crystal & case & method & remark & reactive adsorption energy from the gas (negative if exothermic) [eV] \\
\hline
NH2 adsorbed on diamond(111), with one H on each top C atom & coverage 1.14 per nm², reacted: NH3 (with H from the surface, unbound) & ωB97M-V//r²SCAN+rVV10 & not checked against measurements; other products may be lower & -0.55 \\
SiH2(NEt2)2 adsorbed on hydroxylated bixbyite In2O3(111), with 3.4 bridging OH per nm² & coverage 0.56 per nm², reacted: split into SiC8H21N2 (on O) and H (on O), 1 Si-H bond opened & r²SCAN+rVV10 & not checked against measurements; electrons probably enter the slab's conduction band, so it's sensitive to the cell and method; other products may be lower & -2.32 \\